Calculated properties

HCl-covered Si(111):H (one H atop each top-layer Si atom, 0.9 adsorbed HCl per nm²), 1.15 nm² cell; RPBE//r²SCAN+rVV10 (remark: a rebuilt layer, which a real surface needn't reach; r2SCAN+rVV10 missed its lab check on level shifts); ΔV_vac relative to the unmodified surface, referenced to the bulk-like potential in the slab interior 0.31 eV